Calculated properties

* Mn1 Sb2 Sc3 Zr3 in P-62m, at 1 gigapascals: PET-OMat-S (machine-learned potential) volume 21.7 Å³/atom